Simulation summary

diffusion of Al within the plane of the Σ3 (112)/[1-10] symmetric tilt GB of FCC Cu by RPBE (remark: the same calculation in r2SCAN missed its lab check) -> activation energy for migration of the Al–vacancy pair on Cu sites along [1-10] 0.36 eV, activation energy for migration of the Al–vacancy pair on Cu sites along [11-1] 0.59 eV, diffusion barrier of the Al interstitial or interstitialcy along [1-10] 0.46 eV, diffusion barrier of the Al interstitial or interstitialcy along [11-1] 0.48 eV